Computed values

## MgNbRh2 (P4/mmm)
PBEsol results
bulk modulus B_0: 147 GPa

## Mo₄IrPt₃ (Amm2)
PBEsol results
bulk modulus B_0: 314 GPa

## V₂AuC (R3̄m)
PBEsol results
bulk modulus B_0: 213 GPa

## K2AuCuSe2 (C2/m)
SevenNet-0 (machine-learned potential) results
bulk modulus B_0: 13 GPa